First-principles data

formula	symmetry	theory	result
Mn2OSe	I-42d	HSE06 hybrid DFT	mean AM spin splitting at the HSE06 level 0.086 eV
Li₂ReN₃	No. 44	DFT (PBE)	E_form -0.41 eV atom⁻¹
β-Ga2Se3	Cc	r2SCAN+D3	D_calc 5.08 g/cc; decomposition energy (negative if stable) -25 meV per atom
La5NiPb3	P63/mcm	DFT (PBE)	magnetic moment 0.00 μB per atom